First-principles data

HfZrVTe6 in Cm, spins alternating (110) planes; HSEsol; net spin moment: 0.00 μB per atom